gas-phase oxidative addition of H2 to Pt(CH3)2(CO)2 to form PtH2(CH3)2(CO)2 | ωB97X-D3(BJ) | ΔS‡(298 K, 1 bar) relative to separated reactants on the singlet surface -125.0 J/(mol K) | zero-point energy correction to the activation enthalpy from separated reactants (singlet pathway) 9.7 kJ/mol
the gas-phase oxidative addition Ru(chd)(CO)2 + SiH2Cl2 → Ru(SiH2Cl)(chd)Cl(CO)2, chd: 1,3-cyclohexadiene | ωB97X-D3(BJ) | ΔS‡(298 K, 1 bar) relative to separated reactants on the singlet surface -196.2 J/(mol K) | zero-point energy correction to the activation enthalpy from separated reactants (singlet pathway) 4.5 kJ/mol
the gas-phase abstraction SiCl4 + CH3 → SiCl3 + CH3Cl | ωB97X-D3(BJ) | ΔS‡ (298 K, 1 bar, doublet path, vs. separated reactants) -106.9 J/(mol K) | zero-point energy of the doublet transition state relative to the separated reactants 12.4 kJ/mol
gas-phase reaction MoO2Br2 + Si(OH)(OSiH3)3 → MoO(OSi(OSiH3)3)(OH)Br2, second reactant: a molecular model of a lone silanol; surface modeled: silica | ωB97X-D3(BJ) | ΔS‡(298 K, 1 bar) relative to separated reactants on the singlet surface -231.8 J/(mol K) | zero-point energy correction to the activation enthalpy from separated reactants (singlet pathway) -3.3 kJ/mol
gas-phase oxidative addition Ru(chd)(CO)2 + NH3 → RuH(NH2)(chd)(CO)2, chd: 1,3-cyclohexadiene | ωB97X-D3(BJ) | ΔS‡(298 K, 1 bar) relative to separated reactants on the singlet surface -153.3 J/(mol K) | zero-point energy correction to the activation enthalpy from separated reactants (singlet pathway) -3.2 kJ/mol
gas-phase reaction C6H5NH2 + Si(OH)3(Si(OH)3) → SiH(OH)3 + Si(OH)3(NHC6H5), second reactant: a molecular model of an oxygen vacancy, which is an Si-Si bond; surface modeled: silica | ωB97X-D3(BJ) | ΔS‡(298 K, 1 bar) relative to separated reactants on the singlet surface -208.4 J/(mol K) | zero-point energy correction to the activation enthalpy from separated reactants (singlet pathway) 11.1 kJ/mol
homogeneous gas reaction in which MoCl4 and SiH(CH3)3 swap ligands to yield MoHCl3 and SiCl(CH3)3 | ωB97X-D3(BJ) | entropy of activation along the spin-triplet route from free reactants at 298 K (1 bar standard state) -170.3 J/(mol K) | zero-point component of ΔH‡ for the S = 1 pathway vs. separated reactants 3.8 kJ/mol
gas-phase reaction SiCl(CH3)3 + SiF(OSiH3)3 → SiF(CH3)3 + SiCl(OSiH3)3, second reactant: a molecular model of a fluoride; surface modeled: silica | ωB97X-D3(BJ) | ΔS‡(298 K, 1 bar) relative to separated reactants on the singlet surface -197.9 J/(mol K) | zero-point energy correction to the activation enthalpy from separated reactants (singlet pathway) 5.6 kJ/mol
gas-phase abstraction from AlH(CH3)2 by atomic chlorine to form AlH(CH2)(CH3) and HCl | ωB97X-D3(BJ) | ΔS‡ (298 K, 1 bar, doublet path, vs. separated reactants) -118.0 J/(mol K) | zero-point energy of the doublet transition state relative to the separated reactants -11.1 kJ/mol
addition MoO2Cl2(g) + CH3OH(g) → MoO(CH3O)(OH)Cl2(g) | ωB97X-D3(BJ) | ΔS‡(298 K, 1 bar) relative to separated reactants on the singlet surface -166.3 J/(mol K) | zero-point energy correction to the activation enthalpy from separated reactants (singlet pathway) -5.5 kJ/mol
gas-phase oxidative addition of NH3 to Rh(CH2CHCH2)(CO) to form RhH(CH2CHCH2)(NH2)(CO) | ωB97X-D3(BJ) | ΔS‡(298 K, 1 bar) relative to separated reactants on the singlet surface -157.9 J/(mol K) | zero-point energy correction to the activation enthalpy from separated reactants (singlet pathway) -1.8 kJ/mol
gas-phase protolysis Cu(acac)2 + N2H4 → Cu(NH2NH)(acac) + Hacac, Hacac: acetylacetone (enol), acac: acetylacetonate | ωB97X-D3(BJ) | ΔS‡ (298 K, 1 bar, doublet path, vs. separated reactants) -158.5 J/(mol K) | zero-point energy of the doublet transition state relative to the separated reactants -8.1 kJ/mol
reaction of SiBr4 with Si2H6 to form SiH3SiBr3 and SiH3Br in the gas phase | ωB97X-D3(BJ) | ΔS‡(298 K, 1 bar) relative to separated reactants on the singlet surface -158.9 J/(mol K) | zero-point energy correction to the activation enthalpy from separated reactants (singlet pathway) 6.4 kJ/mol
gas-phase protolysis MoH2Cp2 + HCOOH → MoH2(HCOO)Cp + CpH | ωB97X-D3(BJ) | entropy of activation along the spin-triplet route from free reactants at 298 K (1 bar standard state) -133.4 J/(mol K) | zero-point component of ΔH‡ for the S = 1 pathway vs. separated reactants -19.6 kJ/mol
gas-phase ligand exchange MoH2Cp2 + AlI3 → MoHCp2I + AlHI2 | ωB97X-D3(BJ) | ΔS‡(298 K, 1 bar) relative to separated reactants on the singlet surface -186.1 J/(mol K) | zero-point energy correction to the activation enthalpy from separated reactants (singlet pathway) 1.5 kJ/mol
gas-phase abstraction reaction of AlH(CH3)2 with CH3 to give Al(CH3)2 and CH4 | ωB97X-D3(BJ) | ΔS‡ (298 K, 1 bar, doublet path, vs. separated reactants) -140.8 J/(mol K) | zero-point energy of the doublet transition state relative to the separated reactants 13.7 kJ/mol